Computed values

According to WC, the (001) surface of MgY2F8 in C2/m (12.9 Å film) has a calculated min. direct gap of 6.935 eV.
At the rev-vdW-DF2 level, a 2D sheet of orthorhombic VWS4 in Pmma (2 ML) shows an electronic density of states near the Fermi level (within about 0.2 eV) of 0.536 states/eV per atom.
According to LDA, the (1 0 0) facet of lead tin telluride (Pb$_{4}$SnTe$_{5}$) in I4/mmm (slab thickness = 4.5 Å) has a calculated band gap of 0.90 eV. In experiments on Pb0.8Sn0.2Te (alloy, Fm-3m), the band gap is 0.21 eV (300 K, p-type, near-surface region, from extrapolation of capacitance curve, electrolyte capacitance-voltage).
At the LDA level, a neutral Se-on-W antisite in TaWS2Se2 in P3m1 (24-atom cell) shows an electronic density of states near the Fermi level (within about 0.4 eV) of 0.481 states/eV per atom.